bare Rh(111), surface Rh atom (bonded to H and 9 Rh, and to S of the adsorbate; 0.1 Å above the adsorbate-free surface's top heavy atom) beside reacted MeSH (split into CH3S (on Rh) and H (on Rh)), coverage 1.01 per nm²
functional: r²SCAN on r²SCAN+rVV10 geometries
remark: other products may be lower
Bader charge of Rh (ground state): 0.06 e
Bader charge of Rh (with the core hole, counting its charge): -0.06 e

amorphous Si3N4 surface with 4.3 NH2 and 4.3 NH groups per nm², C atom (in C11H20O2; bonded to H and 2 C) of reacted 2,2,6,6-tetramethyl-3,5-heptanedione (enol) (inserted into a surface Si-N bond), coverage 0.43 per nm²
functional: r²SCAN+rVV10
remark: one small patch, and a learned potential made the glass; the surface is metastable, as it has a lower form; other products may be lower
bond length C-H: 1.08 Å
shortest bond length C-C: 1.34 Å
longest bond length C-C: 1.51 Å
height above the adsorbate-free surface's top heavy atom: 1.2 Å

O_i near the a-HfO2/a-InGaZnO4 interface, 0.0 Å into the amorphous HfO2 from interface 1, bonded to 2 O at charge +2, bonded to 1 Ga + 1 Hf + 1 Zn at charge -2
functional: DFT-HSE06
remark: one site in one model; the defect moves or rebonds away from this site
net spin moment (charge state -1): 1 μB
length of the O atom's shortest bond, to Zn (charge state -1): 1.975 Å
intrinsic atomic orbital (IAO) charge of the O atom (charge state -1): -0.78 e
largest Hirshfeld spin of one atom, on O (charge state -1): 0.66 μB

reconstructed bare monoclinic HfO2(001) with O then replaced by S at 11.4 per nm², recoil ejection of HfS from the surface, kick along the outward normal to the group HfS as a whole with ligands that it shared with its neighbours, which has 2 Hf-O, 4 Hf-S and 2 S-Hf bonds to the surface and whose Hf lies 1.36 Å below the highest atom, 1.06 nm² cell at 0 K
functional: r²SCAN+rVV10 on r²SCAN geometries
remark: not checked against measurements
frozen-atom removal energy (to take neutral HfS far away with every atom frozen): 16.07 eV

rupture of the Si-O bond of Si(OH)2-O in cyclic Si(OH)2O(SiH2O)3 by H3PO4 with H3O⁺ in water, Si(OH)2O(SiH2O)3 serving as a cluster model of SiO2, 3 further explicit waters, etchant at 1 mol/L, its parts already together, associative path
functional: B3LYP-D4/C-PCM
remark: this method missed its lab check
Gibbs energy rise at 25 °C (between the two points that set ωB97M-V's barrier): 69.1 kJ/mol

4H-silicon carbide, P–C defect pair (P_C–C_i), on the quasi-cubic site of C, net spin 1 μB at charge +2 and 0 μB at charge +1, in a metastable form at charge +1
functional: HISS
remark: the pair isn't bound at some charges; this method missed its lab check
transition level above valence band (+2/+1): 1.49 eV
transition level below conduction band (+2/+1): 2.19 eV

OH-terminated β-Ga2O3(010) with 5.8 terminal and 5.8 bridging hydroxyls per nm², N atom (in C9H17N2Zr; bonded to 2 C and Zr, and to Ga of the surface) of the adsorbed product of the step O-H* + ZrCp(NMe2)3 → O-Zr(C5H5)(NMe2)2* + HNMe2, coverage 0.73 per nm²
functional: PBEsol ΔSCF on r²SCAN+rVV10 geometries
remark: its lab check passed, but had no case like this; the product may have lower forms
core-level N 1s binding energy (from the vacuum level of the adsorbate-free surface, calibrated to one measured line): 403.00 eV

wurtzite GaN in P63mc, B on Ga's site next to Sc on Ga's site, charge +1, spin 1/2, about Cs symmetry, nucleus: Ga with 4 N at 1.92 to 2.03 Å, 5.22 Å from the atom with the most spin, mean of 2 alike
functional: DFT-HSE06
quadrupole coupling eQVzz/h of ⁶⁹Ga: 21.3 MHz
field-gradient asymmetry η: 0.23
net spin on the atom (in its Voronoi cell): 0.000 electrons
net p spin on the atom (in its PAW sphere): 0.001 electrons
net d spin on the atom (in its PAW sphere): 0.001 electrons